{"compound": "Cd2Pd5Th", "space_group": "Pbam, #55", "method": "r²SCAN", "total magnetic moment per atom [μB/atom]": 0.00}
{"compound": "Ti4C2O(100) surface", "space_group": "C2/m, #12", "method": "r²SCAN", "WF [eV]": 4.54}
{"compound": "Sr7Ag7CuHg(AsO4)8", "space_group": "P1", "method": "r2SCANh", "volume [Å^3/atom]": 14.9}
{"compound": "CdPbCaF6", "space_group": "P-3m1, #164", "method": "r2SCAN+rVV10", "formation energy per atom [eV/atom]": -3.11}
{"compound": "Rh4Rb2SiAs3", "space_group": "Amm2, #38", "method": "r²SCAN", "volume [Å^3/atom]": 22.7}
{"compound": "Ga3Ru4Li2(001) surface", "space_group": "I4/mmm, #139", "method": "r2SCAN+rVV10", "surface energy γ [J/m2]": 0.48}
{"compound": "AlLaSrGeO6", "space_group": "R3, #146", "method": "r²SCAN", "crystallographic density Dx [g/cm3]": 6.39, "E_compound − E_competing phases [meV per atom]": 26, "cohesive energy per atom [eV/atom]": 6.05}
{"compound": "Cu5Si", "space_group": "C2/m, #12", "method": "r²SCAN", "volume [Å^3/atom]": 11.6}
{"compound": "Y3SrGe4(001) surface", "space_group": "Pmmn, #59", "method": "r²SCAN", "WF [eV]": 2.24}
{"compound": "WCr2O6", "space_group": "P-31m, #162", "method": "r²SCAN", "formation energy per atom [eV/atom]": -2.37}
{"compound": "Ge3Se4", "space_group": "C2/m, #12", "method": "r²SCAN", "shear modulus [GPa]": 24, "Young's modulus of elasticity [GPa]": 62}
{"compound": "VAg6Cl8", "space_group": "Fm-3m, #225", "system": "neutral silver vacancy (Vac_Ag)", "method": "r2SCAN+rVV10", "change in net spin moment caused by a single vacancy [μ_B]": 0.33}
{"compound": "Sn2RhNiCo2Mn2", "space_group": "P-4m2, #115", "method": "r²SCAN", "total magnetic moment per atom [μB/atom]": 1.38}
{"compound": "Al8PaLaC8(210) surface", "space_group": "P-1, #2", "method": "r²SCAN", "r2SCAN molecular adsorption energy of CH4 [eV]": -0.17}
{"compound": "Ta4TeS7", "space_group": "P63mc", "method": "r2SCAN+rVV10", "formation energy per atom [eV/atom]": -1.10}
{"compound": "TaLiO2", "space_group": "Cm, #8", "method": "r2SCANh", "formation energy per atom [eV/atom]": -2.37}
{"compound": "In8Zn6PbSe20", "space_group": "I-4, #82", "system": "silver interstitial (Ag_i)", "method": "r2SCAN+rVV10", "lattice volume expansion due to a single silver interstitial [Å^3]": 34.7, "change in total magnetic moment of the cell on adding one Ag atom [μ_B]": 0.98}
{"compound": "MgTlF3", "space_group": "Fd-3m, #227", "method": "r²SCAN", "crystallographic density Dx [g/cm3]": 6.32, "E_compound − E_competing phases [meV per atom]": 43, "cohesive energy per atom [eV/atom]": 4.31}
{"compound": "Ga2AlF7", "space_group": "Cmcm", "method": "r2SCAN+rVV10", "volume [Å^3/atom]": 11.5}
{"compound": "Ba2SeF2", "space_group": "I4/mmm, #139", "method": "r2SCAN+rVV10", "total magnetic moment per atom [μB/atom]": 0.00}
{"compound": "PtAg2", "space_group": "P63/mmc", "method": "r²SCAN", "compression modulus [GPa]": 154}
{"compound": "B35 SnCo", "method": "r²SCAN", "formation energy per atom [eV/atom]": 0.06, "expt.": "formation enthalpy -7 kcal/mol (298 K)"}
{"compound": "FeAsO4", "space_group": "P3121, #152", "system": "element: Li", "method": "r2SCAN+U", "gravimetric capacity when filled with Li [mAh/g]": 133}
{"compound": "Mo3W3Te8", "space_group": "R-3, #148", "method": "rev-vdW-DF2", "total magnetic moment per atom [μB/atom]": 0.00}
{"compound": "W6GdLa3O24", "space_group": "P1, #1", "method": "r²SCAN", "IIR of the most intense line [km/mol per formula unit]": 3711, "volume-normalized sum of all IR mode intensities [km/mol per Å³]": 57.43, "fraction of the total IR intensity in the strongest line [%]": 13, "highest Γ-point phonon frequency without LO–TO splitting [cm-1]": 961}
{"compound": "FeLiB2O5", "space_group": "P-1, #2", "method": "r2SCAN+U", "total magnetic moment per atom [μB/atom]": 0.00}
{"compound": "IrTaAs(210) surface", "space_group": "Pnma, #62", "method": "r²SCAN", "surface energy γ [J/m2]": 0.76}
{"compound": "GeTa2O6", "space_group": "P-1", "method": "r2SCAN+rVV10", "volume [Å^3/atom]": 12.7}
{"compound": "ZnBe3CuSc", "space_group": "P-6m2, #187", "method": "r²SCAN", "average energy of a set of vacancies [eV]": 1.71}
{"compound": "YLu3N4", "space_group": "P63/mmc, #194", "method": "r²SCAN", "total magnetic moment per atom [μB/atom]": 0.00}
{"compound": "AlTeAt", "space_group": "Pnma", "method": "r²SCAN", "total magnetic moment per atom [μB/atom]": 0.00}
{"compound": "ZnRhSb", "space_group": "R-3m, #166", "method": "r2SCAN+rVV10", "volume [Å^3/atom]": 18.1}